First-principles data

Task: estimate the r²SCAN+rVV10 result for rock salt Zn0.67Mg0.33O with Ca on 8.33% of the cation sites (stress-free, one quasi-random Zn28Mg16Ca4O48 cell) (remark: this method missed its lab check).
Answer: total energy difference with respect to the wurtzite phase -18.8 meV per formula unit

Q: What does r2SCAN give for a free-standing 1.91 nm thick (110) film of ScAl in Pm-3m (8 atomic layers)?
A: The g(E_F), electronic density of states per atom at the Fermi level is 0.493 states/(eV atom).

Q: What does DD-PBE0 on HSE06 geometries give for hafnium-site titanium adjacent to hafnium-site zirconium in monoclinic hafnium dioxide (charge +1, spin 1/2, about C1 symmetry)?
A: The total spin-up minus spin-down population of the Hf atoms is -0.02 electrons, the total spin-up minus spin-down population of the O atoms is 1.06 electrons, the total spin-up minus spin-down population of the Ti atoms is -0.04 electrons and the total spin-up minus spin-down population of the Zr atoms is -0.01 electrons.

Task: estimate the HSE06 result for Zn_Si near the interface of an a-SiO₂ layer on a-InGaZnO₄ (model #2) (1.6 Å into the amorphous SiO2 from interface 2, at a site bonded to 4 O) (remark: one site in one model; includes a wider rearrangement of the stack; involves a charge at which the stack's own anions bond to each other; not converged with the cell's size; this method missed its lab check).
Answer: effective U for charge state +1 0.87 eV and effective U for charge state 0 0.26 eV

Q: What does r²SCAN+rVV10 give for ZrS₂ (zirconium(IV) sulfide) in P3̄m1, #164 (1T polytype, in tension along [0001], other stresses relaxed) (remark: not checked against measurements)?
A: The critical engineering strain ε_c at peak tensile stress is 10 %.

Task: estimate the HSE06 on r²SCAN geometries result for a Zn atom (bonded to 4 O; 3.49 Å from the defect) at an O vacancy (charge 0; the missing O was bonded to 1 In and 3 Zn; nearest metals Zn at 1.5 Å, Zn at 2.0 Å, Zn at 2.4 Å, In at 2.5 Å and Zn at 3.1 Å) in amorphous oxide of In and Zn in the atomic ratio 1:5 (remark: such values missed their lab check; a learned potential made the glass; the sign means little, as η is near 1).
Answer: ⁶⁷Zn NMR quadrupolar coupling parameter C_Q -17.1 MHz

Task: estimate the ωB97X-D3(BJ) result for the gas-phase adduct of WCl₃F₂ with HF preceding protonolysis to WCl₂F₃ and HCl (doublet).
Answer: W–Cl distance (bond broken in the reaction) 2.35 Å, Mayer bond order of the W–Cl bond broken in the reaction 0.91, H–F distance (bond broken in the reaction) 0.95 Å, Mayer bond order of the H–F bond broken in the reaction 0.88, distance between the W and F atoms that become bonded in the reaction 2.33 Å and tungsten-fluorine bond order from Mayer analysis for the bond that the reaction forms 0.24

Task: estimate the r2SCAN result for As on Ge's site next to interstitial O in diamond-cubic Ge in Fd-3m (at the measured lattice, charge +1, C1 symmetry, local vibrational mode: the highest of 2, an asymmetric Ge-O-Ge stretch).
Answer: ν_harm 848 cm⁻¹, vibrational wavenumber in the harmonic approximation using a cell with 64 sites and a single k point 845 cm⁻¹ and harmonic vibrational frequency with ¹⁸O substituted for ¹⁶O at the defect O atom 804 cm⁻¹

Q: What does PBEsol give for polar orthorhombic (Pca21) ZrO₂ with Ge on 6.25% of the cation sites and Sn on 6.25% of the cation sites (stress-free, one quasi-random Zr28Ge2Sn2O64 cell, single domain, axis 1 the long one and 3 along the polarization as counted from fluorite) (remark: not checked against measurements)?
A: The elastic modulus C11 is 247 GPa, the elastic modulus C22 is 352 GPa, the elastic modulus C33 is 357 GPa, the elastic modulus C23 is 124 GPa, the elastic modulus C13 is 74 GPa and the elastic modulus C12 is 98 GPa.

Task: estimate the r2SCAN result for zirconium-site platinum in baddeleyite (zirconium oxide) (net spin 0 μB at charge -2 and 1 μB at charge -3) (remark: one charge is never the lowest (negative U); one charge would lose its carrier to a band; from an extrapolated curve; such values missed their lab check).
Answer: Franck–Condon relaxation energy in charge state -3 after a vertical transition from charge state -2 1.07 eV and mean number of phonons emitted (Huang–Rhys factor) on relaxing in charge state -3 from the charge -2 geometry 27

Task: estimate the PBEsol on r²SCAN geometries result for Mg on Si's site in ZrSi2 in Cmcm (the lowest of the inequivalent sites, rich limits set by the pure elements or spontaneous vacancies, ignoring other compounds) (remark: not checked against measurements).
Answer: defect formation energy of dissolved Mg, Zr-rich chemical potentials, bulk Mg reference -0.37 eV and defect formation energy of dissolved Mg, Si-rich chemical potentials, bulk Mg reference 0.77 eV

Q: What does HSE06 give for platinum in an interstitial position in C-type scandium(III) oxide?
A: The minimum Pt–O interatomic distance in charge state +4 is 2.01 Å, the minimum Pt–O interatomic distance in charge state +2 is 1.99 Å and the minimum Pt–O interatomic distance in charge state 0 is 1.99 Å.